Calculated properties

We ran TASK on gallium substituting for aluminum near the interface of amorphous Al2O3 on amorphous InGaZn4O7 (0.1 Å from interface 1 in a-InGaZn4O7, coordinated by 5 O) (remark: one site in one model; shallow levels aren't counted) and found that its stable defect charge from VBM to CBM of amorphous InGaZn4O7 is 0.00 e.